Simulation summary

RuHfSc in Amm2; r2SCAN; mean net atomic charge of Sc from Bader analysis: 1.34 e; mean net atomic charge of Hf from Bader analysis: 0.68 e; mean net atomic charge of Ru from Bader analysis: -2.02 e